First-principles data

[vdW-DF-cx] Ca2TaIr4Si3 [P-4m2], neutral Si vacancy (4-fold site), 30-atom cell: density of states within about 0.4 eV of the Fermi level = 0.450 states/eV per atom
[PBEsol] tetragonal Pt₁₂Pd₃Ga intermetallic [#123], neutral vacant Pt site (Va_Pt) (site 3 of 5), 32-atom simulation cell: density of states within about 0.4 eV of the Fermi level = 1.242 states/eV per atom
[HSE06] orthorhombic Mn₃FeNi₁₂ intermetallic [#65], neutral vacant Ni site (Va_Ni) (site 3 of 5), 32-atom simulation cell: density of states within about 0.4 eV of the Fermi level = 0.233 states/eV per atom, spin polarisation near the Fermi level = -16.39 %, net spin moment of the cell = 47.08 μB, largest spin moment on one atom = 3.982 μB
[HSE12s] V6MnIn [Pm-3], neutral V-on-Mn antisite, 32-atom cell: density of states within about 0.4 eV of the Fermi level = 0.829 states/eV per atom
[HSE06] cubic TaCoGe (tantalum cobalt germanide) [#215] (remark: doubtful: the average over energy may be far from the value at the Fermi level itself, and can even change the other way): density of states within about 0.4 eV of the Fermi level = 0.310 states/eV per atom
[LDA] orthorhombic cobalt diselenide, Ni atom occupying a Co lattice site (Ni_Co), 1/8 substitution: density of states within about 0.4 eV of the Fermi level = 0.700 states/eV per atom
[HSE06] orthorhombic Zr₂Ti₄VN₇ (zirconium titanium vanadium nitride) [#44]: density of states within about 0.4 eV of the Fermi level = 0.379 states/eV per atom
[HSE06] La3Ru2 [R-3c], neutral Ar interstitial, 30-atom cell (remark: doubtful: the cells may differ in a second way, such as a distortion that only some of them made, so their differences needn't come from the stated change): density of states within about 0.4 eV of the Fermi level = 0.447 states/eV per atom
[r2SCAN] cubic TiVFeCo intermetallic [#216], neutral vacant Fe site (Va_Fe), 32-atom simulation cell (remark: doubtful): density of states within about 0.4 eV of the Fermi level = 0.733 states/eV per atom, spin polarisation near the Fermi level = 50.50 %, net spin moment of the cell = 14.43 μB, largest spin moment on one atom = 1.590 μB
[HSE06] tetragonal Ti₂Rh₉Zn intermetallic [#123], neutral vacant Rh site (Va_Rh) (site 3 of 4), 48-atom simulation cell: density of states within about 0.4 eV of the Fermi level = 0.601 states/eV per atom
[BEEF-vdW] Sr2NiCu3Si2 [P3m1], neutral Si-on-Cu antisite (site 2 of 3), 32-atom cell: density of states within about 0.4 eV of the Fermi level = 0.414 states/eV per atom
[PBEsol] full-Heusler MnCo₂Ge, Zn atom occupying a Co lattice site (Zn_Co), 1/16 substitution: density of states within about 0.4 eV of the Fermi level = 0.417 states/eV per atom, spin polarisation near the Fermi level = 52.79 %, net spin moment of the cell = 39 μB, largest spin moment on one atom = 3.008 μB